Computed values

With harmonic transition-state theory on rev-vdW-DF2, we obtain for HCOOH* + F* → HCOO* + HF* on Mo(110) (7.1 F/nm² precoverage) (surface cell area 1.12 nm²) (remark: this method missed its lab check on clean surfaces' barriers; the layer rearranges into a higher form than its reference, and a lower one may exist; an adsorbed state may be short-lived) a log10 of the backward rate constant in site⁻¹ s⁻¹ at 300 °C and unit coverages of 12.4. With HISS, we obtain for Cl on O's site in amorphous In-Ga oxide (In:Ga = 1:2) (mean over sites, Fermi level at the conduction band minimum, against ½Cl2 and ½O2) (remark: a learned potential made the glass; not checked against measurements; some of its traps are shallow in r2SCAN, and may ionise in a larger cell) an energy required to form the defect in charge state -1 of 3.12 eV.